First-principles data

Formula & Space group & Case & Functional & Remark & Result \\
\hline
Pt$_{2}$Ag$_{3}$ intermetallic & R$\bar{3}$m & Cu replacing Ag (CuAg) (next to 6 Ag and 6 Pt), substitution level 1/21 & rev-vdW-DF2 & - & density of states within about 0.4 eV of the Fermi level 0.404 states/eV per atom \\
vanadium ruthenium silicide (V$_{5}$RuSi$_{2}$) & P$\bar{4}$m2 & Ge replacing Si ($\mathrm{Ge_{Si}}$), substitution level 1/8 & AM05 & doubtful: it includes the strain energy of another functional's geometry & substitution energy 0.75 eV \\
SrPd2Sb & Pnma & (001) surface, 9.5 Å film & hybrid DFT (HSE06) & - & density of states within about 0.2 eV of the Fermi level 0.352 states/eV per atom \\
Ir$_{8}$Rh intermetallic & - & thin film exposing the (100) face, around 8 Å thick, {110} surface in the parent cubic setting & LDA+SOC & - & density of states within about 0.2 eV of the Fermi level 1.145 states/eV per atom \\
RuSn$_{3}$Pb$_{5}$ intermetallic & Amm2 & - & vdW-DF2 & - & calculated band gap 0.00 eV \\
Th$_{2}$Pd$_{2}$In intermetallic & P4/mbm & neutral Th antisite on the In site (ThIn), supercell of 30 atoms & DFT (r2SCAN) & - & mean outward shift of the defect site's first shell of neighbours 0.033 Å; largest shift of a host atom 0.213 Å \\
Pb2SeTe & P2/m & S substituting for Se (site 2 of 2), 1 in 6 & DD-r2SCANH & - & calculated gap between filled and empty levels 1.036 eV \\
ordered BaZr$_{0.5}$Ti$_{0.5}$O$_{3}$ & Fm$\bar{3}$m & In replacing Ti (InTi), substitution level 1/4 & hybrid DFT (HSE06) & - & calculated gap between filled and empty levels 0.000 eV \\
strontium tin oxide (Sr$_{2}$SnO$_{4}$) & P4$_{2}$/ncm & K replacing Sr (KSr), substitution level 1/8 & DFT (r2SCAN) & - & lattice constant a 5.784 Å; lattice constant c 12.57 Å; mean distance from the doped site to its 7 nearest neighbours 2.790 Å; change in volume per atom 0.950 % \\
VSn$_{2}$ intermetallic & P6$_{2}$22 & - & DFT (r2SCAN) & - & transverse speed of sound in a polycrystal 2.696 km/s; elastic Debye temperature 330.2 K \\
TaCoCuAl & F-43m & (110) surface, 4.2 Å film & DFT (r2SCAN) & - & electron affinity 4.61 eV \\
Ba$_{2}$CaScTi$_{2}$O$_{9}$ & P$\bar{3}$m1 & - & DFT-PBEsol & - & volume 12.7 Å³ per atom \\